Calculations on a v_Ga^{0} center in cubic spinel ZnGa2O4 (28-atom cell, chemical potentials of the pure elements) with SevenNet-0 (machine-learned potential) yield an E_form of 8.8 eV. With GGA-PBEsol, we obtain for a v_Se^{0} center (site 4 of 5) in Cd3Zn3SSe5 (No. 156) (36-atom cell, chemical potentials of the pure elements) an E_form of 2.1 eV.